Calculated properties

Within r2SCAN+rVV10, InSbSe in P-3m1 is found to have a mean atomic volume of 32 A^3/atom.
Be2SnSiAs4 in I-4 was studied in DFT (r2SCAN), where its mean atomic volume equals 21 A^3/atom.